Computed values

- MnCo2ZnF8 in #6: DFT (PBEsol) magnetic moment 0.92 μB/atom
- Sc4Fe3CoRh4 in #10: DFT (PBE) magnetic moment 0.65 μB/atom
- Ni3Cl5Br in #8, 2D sheet, 1 layer: vdW-DF2 magnetic moment 0.67 μB/atom
- O3-NaRuO2, (11-20) face, 4.7 Å film: DFT (PBE) (remark: doubtful) magnetic moment 0.25 μB/atom
- Mn3Ni6InGa2 in #164, (10-10) face, 10.8 Å film: DFT (PBE) magnetic moment 1.06 μB/atom
- MoGeO4 in #65, (010) face, 6.7 Å film: AM05 (remark: not the ground state; doubtful: the run may have ended in a false, metastable or unconverged electronic or spin state) magnetic moment 0.00 μB/atom
- bcc iron in #229: DFT (PBEsol) magnetic moment 2.16 μB/atom [experiment: saturation moment per atom 2.22 μB (bulk)]
- GdH3O3 in #176, (0001) face, 3.6 Å film: DFT (PBE) magnetic moment 1.00 μB/atom